DFT results

the gas-phase dissociation BH2(SiH3) → BH2 + SiH3 | CCSD(T)//ωB97X-D3(BJ) (remark: not checked against measurements) | D_0: 3.64 eV
gaseous CF2I, name: difluoroiodomethyl radical | binary-encounter-Bethe (BEB) theory on Hartree-Fock orbitals with an ωB97M-V threshold (remark: not checked against measurements) | total electron-impact ionization cross section at the peak: 7.92 Å² | electron energy at the ionization cross section maximum: 78 eV
rutile SnO2 (P42/mnm), vacancy of O next to a vacancy of Sn, charge -1, spin 1/2, about C1 symmetry, nucleus: Sn with 6 O at 2.06 to 2.09 Å, 3.58 Å from the atom with the most spin | PBEsol on HSE06 geometries (remark: the isotropic part lacks core polarization) | isotropic ¹¹⁹Sn hyperfine coupling constant A_iso: 36.1 MHz | A_dip(¹¹⁹Sn) (A∥ = A_iso + 2A_dip): -0.84 MHz
NH₃ on hydroxylated w-ZnO(0001) with 5.6 bridge-bonded OH per nm², coverage 0.92 per nm², intact | r2SCAN+rVV10 (remark: the slab has an unscreened polarization field; a bond of the surface opens) | deformation energy of the surface: 1.03 eV | distortion energy of the adsorbate, E_dist,ads: 0.04 eV | interaction energy of adsorbate and substrate frozen in their adsorbed geometries: -2.15 eV | nonlocal dispersion component of E_ads: -0.10 eV | adsorption-induced change in zero-point energy: 0.13 eV | maximum harmonic frequency of the adsorbate: 3558 1/cm